{"formula": "ScSbSe2Te", "sg": "R3m", "xc": "PBE+D3(BJ)", "lowest optical-branch frequency at the BZ center (negative for an imaginary mode) [cm^-1]": 52.20}
{"formula": "monoclinic ordered Ge0.5Si0.5O2", "sg": "P2_1/c, #14", "xc": "DFT (PBEsol)", "calculated band gap Eg [eV]": 2.8}
{"formula": "cubic ordered Sn0.5Ge0.5", "sg": "F-43m, #216", "case": "neutral Ge-site vacancy (VGe), Sn-rich environment, 32 atoms per supercell", "xc": "DFT (PBEsol)", "energy of formation [eV]": 1.7}
{"formula": "3R-copper indium oxide", "case": "(11-20) face, 8.4 Å thick", "xc": "DFT (PBE)", "electron affinity (EA) [eV]": 4.4}
{"formula": "rhombohedral CdHgSSe", "sg": "R3m, #160", "case": "(11-20) face, 6.4 Å thick", "xc": "DFT (PBE)", "electron affinity (EA) [eV]": 4.5}
{"formula": "trigonal Mo3WS5Se3", "sg": "P3m1, #156", "case": "neutral S-on-Se antisite (SSe) (site 2 of 3), 36-atom supercell", "xc": "PBE+D3(BJ)", "calculated largest gap near EF [eV]": 0.608, "calculated energy of the lowest unoccupied state relative to the highest occupied state [eV]": 0.608}
{"formula": "monoclinic SnGeSi10", "sg": "Pm, #6", "xc": "PET-MAD-S 1.6 (machine-learned potential)", "isotropic shear modulus μ (Hill approximation) [GPa]": 49.71, "VRH Young's modulus [GPa]": 123.7, "maximum zone-centre vibrational frequency of the computational cell [cm^-1]": 498.9, "formation energy referenced to the P21/m phases of GeSi5 and SnSi5 [meV per atom]": 4.963, "polycrystalline Poisson's ratio ν (Hill average)": 0.244, "estimated Vickers hardness (empirical correlation) [GPa]": 7.506}
{"formula": "Bi2Sb2SeTe5", "case": "neutral Te-on-Sb antisite (TeSb) (next to 6 Te) in a sheet, vs. pure elements, 20 atoms/cell", "xc": "r2SCAN meta-GGA", "remark": "doubtful: it includes the strain energy of another functional's geometry", "energy of formation [eV]": 1.2}
{"formula": "monoclinic PtNiGeSi", "sg": "P2_1/m, #11", "case": "(010) face, 5.4 Å thick", "xc": "r2SCAN meta-GGA", "remark": "doubtful: it includes the strain energy of another functional's geometry", "surface energy γ [J/m^2]": 1.5}
{"formula": "ZrS2 (zirconium disulfide)", "case": "freestanding sheet", "xc": "HSE06 hybrid DFT", "E_vac − E_VBM [eV]": 6.9}
{"formula": "hexagonal ordered GaSe0.5S0.5", "sg": "P6_3mc, #186", "case": "freestanding sheet, number of layers: 3", "xc": "PBE+D3(BJ)", "remark": "doubtful", "electron affinity (EA) [eV]": 4.5}
{"formula": "trigonal NbW2MoSe8", "sg": "P3m1, #156", "case": "substitutional Sb on the W site (SbW) (site 2 of 2), sublattice concentration 1/8", "xc": "PET-MAD-S 1.6 (machine-learned potential)", "remark": "doubtful: it includes the strain energy of another functional's geometry", "substitutional energy [eV]": 4.0}